1. amorphous InGaZnO4, O atom (bonded to 1 In, 1 Ga and 1 Zn; to 1 In, 1 Ga and 2 Zn without the defect; 3.23 Å from the defect) at an O vacancy with one H 2.7 Å away (charge -1; as H on metal; the missing O was bonded to 1 In and 2 Zn; the metals nearest to the vacant site are Zn at 1.2 Å, Zn at 1.8 Å, In at 2.3 Å, Ga at 2.9 Å and Ga at 2.9 Å): LAK on r2SCAN geometries (remark: such values missed their lab check; a learned potential made the glass; metals trap two of the electrons, and in HSE06 such forms are almost never as stable as charge +1) quadrupole coupling C_Q of ¹⁷O 4.23 MHz
2. non-crystalline In–Ga–Zn oxide with [In]:[Ga]:[Zn] = 2:1:2, O atom (bonded to 1 In, 1 Ga and 1 Zn; to 1 In, 1 Ga and 2 Zn without the defect; 2.84 Å from the defect) at an O vacancy (charge +2; the missing O was bonded to 1 In, 1 Ga and 1 Zn; nearest metals Zn at 2.7 Å, Zn at 2.7 Å, Ga at 2.8 Å, In at 3.1 Å and Ga at 3.6 Å): LAK on r2SCAN geometries (remark: such values missed their lab check; a learned potential made the glass; includes a lasting rearrangement of the glass; the sign means little, as η is near 1) quadrupole coupling C_Q of ¹⁷O -4.38 MHz
3. non-crystalline In–Ga–Zn oxide with [In]:[Ga]:[Zn] = 4:1:1, O atom (bonded to 2 In, 1 Ga and 1 Zn; 3.72 Å from the defect) at an O vacancy (charge +2; the missing O was bonded to 4 In; nearest metals In at 2.0 Å, In at 2.3 Å, In at 2.5 Å, In at 2.6 Å and In at 3.1 Å): LAK on r2SCAN geometries (remark: such values missed their lab check; a learned potential made the glass; includes a lasting rearrangement of the glass) quadrupole coupling C_Q of ¹⁷O -1.38 MHz
4. amorphous In-Zn oxide (In:Zn = 1:3), O atom (bonded to 1 In and 3 Zn; 3.55 Å from the defect) at an O vacancy with one H 2.5 Å away (charge -1; as H on metal; the missing O was bonded to 1 In and 3 Zn; the metals nearest to the vacant site are Zn at 1.5 Å, Zn at 1.7 Å, In at 2.1 Å, Zn at 2.1 Å and Zn at 3.1 Å): HSE06 on r2SCAN geometries (remark: such values missed their lab check; a learned potential made the glass; it may ionize in a larger cell; metals trap two of the electrons, and in HSE06 such forms are almost never as stable as charge +1) quadrupole coupling C_Q of ¹⁷O 3.65 MHz
5. non-crystalline In–Ga–Zn oxide with [In]:[Ga]:[Zn] = 3:2:1, O atom (bonded to 2 In and 1 Ga; 3.03 Å from the defect) at an O vacancy (charge 0; the missing O was bonded to 1 Ga and 3 Zn; nearest metals Zn at 1.6 Å, Ga at 1.7 Å, Zn at 2.3 Å, Zn at 2.5 Å and In at 3.2 Å): HSE06 on r2SCAN geometries (remark: such values missed their lab check; a learned potential made the glass) quadrupole coupling C_Q of ¹⁷O 5.49 MHz
6. amorphous indium gallium oxide with an atomic In:Ga ratio of 1:2, O atom (bonded to 2 In and 1 Ga; 2.56 Å from the defect) at interstitial H (charge +1; as a hydroxyl; nearest metals Ga at 2.4 Å, In at 2.6 Å, In at 2.7 Å, In at 3.0 Å and Ga at 3.1 Å): LAK on r2SCAN geometries (remark: such values missed their lab check; a learned potential made the glass) quadrupole coupling C_Q of ¹⁷O 5.22 MHz
7. amorphous indium gallium oxide with an atomic In:Ga ratio of 1:5, O atom (bonded to 3 Ga; 1.93 Å from the defect) at an O vacancy (charge 0; the missing O was bonded to 2 In and 2 Ga; nearest metals Ga at 1.0 Å, Ga at 2.2 Å, In at 2.2 Å, In at 2.8 Å and Ga at 3.2 Å): HSE06 on r2SCAN geometries (remark: such values missed their lab check; a learned potential made the glass) quadrupole coupling C_Q of ¹⁷O 5.86 MHz
8. non-crystalline In–Ga–Zn oxide with [In]:[Ga]:[Zn] = 2:3:1, O atom (bonded to 2 In and 1 Ga at 1.87 to 2.14 Å), defect-free quenched configuration #3: r2SCAN with semicore states (remark: such values missed their lab check; a learned potential made the glass) quadrupole coupling C_Q of ¹⁷O 3.79 MHz
9. amorphous Ga-Zn oxide (Ga:Zn = 1:2), O atom (bonded to 1 Ga and 2 Zn at 1.83 to 2.06 Å), defect-free, quenched sample 5: LAK on r2SCAN geometries (remark: such values missed their lab check; a learned potential made the glass) quadrupole coupling C_Q of ¹⁷O 3.80 MHz
10. amorphous In-Zn oxide (In:Zn = 2:1), O atom (bonded to 3 In and 1 Zn; 2.66 Å from the defect) at an O vacancy holding one H (charge +1; as H on metal; the missing O was bonded to 3 In; nearest metals In at 2.1 Å, In at 2.2 Å, In at 2.5 Å, Zn at 3.1 Å and Zn at 3.1 Å): LAK on r2SCAN geometries (remark: such values missed their lab check; a learned potential made the glass) quadrupole coupling C_Q of ¹⁷O 1.13 MHz
11. amorphous Ga-Zn oxide (Ga:Zn = 1:1), O atom (bonded to 1 Ga and 3 Zn; 3.06 Å from the defect) at an O vacancy holding one H (charge +1; as H on metal; the missing O was bonded to 1 Ga and 2 Zn; nearest metals Zn at 1.7 Å, Zn at 2.0 Å, Ga at 2.9 Å, Ga at 3.0 Å and Ga at 3.4 Å): HSE06 on r2SCAN geometries (remark: such values missed their lab check; a learned potential made the glass) quadrupole coupling C_Q of ¹⁷O 3.89 MHz
12. amorphous indium zinc oxide with an atomic In:Zn ratio of 1:2, O atom (bonded to 4 Zn; 2.63 Å from the defect) at interstitial H (charge -1; as a hydroxyl; nearest metals Zn at 2.2 Å, In at 2.5 Å, Zn at 2.5 Å, Zn at 2.6 Å and Zn at 2.7 Å): LAK on r2SCAN geometries (remark: such values missed their lab check; a learned potential made the glass; it may ionize in a larger cell; metals trap two of the electrons, and in HSE06 such forms are almost never as stable as charge +1; includes a lasting rearrangement of the glass) quadrupole coupling C_Q of ¹⁷O -2.89 MHz
13. amorphous indium zinc oxide with an atomic In:Zn ratio of 5:1, O atom (bonded to 3 In; 3.72 Å from the defect) at interstitial H (charge +1; as a hydroxyl; nearest metals In at 2.4 Å, In at 2.6 Å, Zn at 2.8 Å, In at 2.8 Å and In at 2.8 Å): LAK on r2SCAN geometries (remark: such values missed their lab check; a learned potential made the glass) quadrupole coupling C_Q of ¹⁷O 4.55 MHz
14. non-crystalline In–Ga–Zn oxide with [In]:[Ga]:[Zn] = 1:3:6, O atom (bonded to 3 Zn; 3.06 Å from the defect) at an O vacancy (charge +2; the missing O was bonded to 1 In and 3 Zn; nearest metals Zn at 2.0 Å, Zn at 2.0 Å, In at 2.4 Å, Zn at 2.5 Å and Zn at 2.9 Å): HSE06 on r2SCAN geometries (remark: such values missed their lab check; a learned potential made the glass) quadrupole coupling C_Q of ¹⁷O 3.71 MHz
15. amorphous indium gallium oxide with an atomic In:Ga ratio of 1:1, O atom (bonded to 1 In and 2 Ga at 1.84 to 2.15 Å), defect-free quenched configuration #5: r2SCAN with semicore states (remark: such values missed their lab check; a learned potential made the glass) quadrupole coupling C_Q of ¹⁷O 5.24 MHz
16. amorphous indium gallium oxide with an atomic In:Ga ratio of 3:1, O atom (bonded to 2 In and 2 Ga; 3.88 Å from the defect) at two interstitial H from a split H2 (charge 0; as one H on metal and a hydroxyl; the metals nearest to either H are In at 1.9 Å, In at 2.4 Å, Ga at 2.4 Å, In at 2.5 Å and In at 2.9 Å): r²SCAN (remark: such values missed their lab check; a learned potential made the glass) quadrupole coupling C_Q of ¹⁷O 2.58 MHz, field-gradient asymmetry η 0.47
17. non-crystalline In–Ga–Zn oxide with [In]:[Ga]:[Zn] = 3:1:1, O atom (bonded to 2 In and 1 Zn; 2.22 Å from the defect) at an O vacancy (charge +2; the missing O was bonded to 2 In and 2 Zn; nearest metals Zn at 2.1 Å, In at 2.2 Å, In at 2.4 Å, Zn at 3.1 Å and In at 3.8 Å): HSE06 on r2SCAN geometries (remark: such values missed their lab check; a learned potential made the glass) quadrupole coupling C_Q of ¹⁷O 6.03 MHz
18. non-crystalline In–Ga–Zn oxide with [In]:[Ga]:[Zn] = 5:1:3, O atom (bonded to 2 In and 2 Zn; 2.84 Å from the defect) at an O vacancy holding two H (charge +2; as one H on metal and a hydroxyl; the missing O was bonded to 2 In, 1 Ga and 1 Zn; nearest metals In at 2.2 Å, Zn at 2.2 Å, In at 2.3 Å, Ga at 2.3 Å and In at 3.4 Å): HSE06 on r2SCAN geometries (remark: such values missed their lab check; a learned potential made the glass; the sign means little, as η is near 1) quadrupole coupling C_Q of ¹⁷O -2.60 MHz
19. amorphous Ga-Zn oxide (Ga:Zn = 5:1), O atom (bonded to 3 Ga; 3.83 Å from the defect) at interstitial H (charge +1; as a hydroxyl; nearest metals Ga at 2.3 Å, Zn at 2.4 Å, Zn at 2.8 Å, Ga at 3.0 Å and Ga at 3.3 Å): LAK on r2SCAN geometries (remark: such values missed their lab check; a learned potential made the glass) quadrupole coupling C_Q of ¹⁷O 5.55 MHz
20. non-crystalline In–Ga–Zn oxide with [In]:[Ga]:[Zn] = 3:1:2, O atom (bonded to 3 In and 2 Zn; 3.95 Å from the defect) at an O vacancy holding two H (charge 0; as two H on metals; the missing O was bonded to 1 In and 2 Zn; nearest metals Zn at 2.0 Å, In at 2.0 Å, Zn at 2.3 Å, In at 3.2 Å and Ga at 3.5 Å): LAK on r2SCAN geometries (remark: such values missed their lab check; a learned potential made the glass; the sign means little, as η is near 1) quadrupole coupling C_Q of ¹⁷O -2.40 MHz
21. non-crystalline In–Ga–Zn oxide with [In]:[Ga]:[Zn] = 10:1:1, O atom (bonded to 4 In; 3.34 Å from the defect) at an O vacancy holding one H (charge +1; as H on metal; the missing O was bonded to 3 In and 1 Ga; nearest metals Ga at 1.9 Å, In at 2.3 Å, In at 2.5 Å, In at 2.8 Å and In at 3.5 Å): HSE06 on r2SCAN geometries (remark: such values missed their lab check; a learned potential made the glass) quadrupole coupling C_Q of ¹⁷O 3.75 MHz
22. amorphous gallium zinc oxide with an atomic Ga:Zn ratio of 2:1, O atom (neighbours Ga at 1.90 Å (which has 4 O), Ga at 1.90 Å (4 O), Ga at 1.95 Å (4 O); 2.37 Å from the defect) at an O vacancy (charge +2; the missing O was bonded to 2 Ga and 2 Zn; nearest metals Ga at 2.2 Å, Zn at 2.4 Å, Ga at 2.4 Å, Zn at 2.7 Å and Zn at 2.8 Å): LAK on r2SCAN geometries (remark: such values missed their lab check; a learned potential made the glass) quadrupole coupling C_Q of ¹⁷O 6.97 MHz, field-gradient asymmetry η 0.29
23. non-crystalline In–Ga–Zn oxide with [In]:[Ga]:[Zn] = 2:1:3, O atom (bonded to 1 Ga and 3 Zn at 1.96 to 2.03 Å), defect-free quenched configuration #3: r2SCAN with semicore states (remark: such values missed their lab check; a learned potential made the glass) quadrupole coupling C_Q of ¹⁷O 1.39 MHz
24. non-crystalline In–Ga–Zn oxide with [In]:[Ga]:[Zn] = 1:2:1, O atom (bonded to 2 In, 1 Ga and 1 Zn; 3.21 Å from the defect) at an O vacancy with one H 3.9 Å away (charge -1; as H on metal; the missing O was bonded to 2 Ga and 1 Zn; the metals nearest to the vacant site are Ga at 1.3 Å, Ga at 2.1 Å, In at 2.1 Å, Ga at 3.3 Å and Ga at 3.4 Å): r²SCAN (remark: such values missed their lab check; a learned potential made the glass; metals trap two of the electrons, and in HSE06 such forms are almost never as stable as charge +1) quadrupole coupling C_Q of ¹⁷O -1.68 MHz, field-gradient asymmetry η 0.43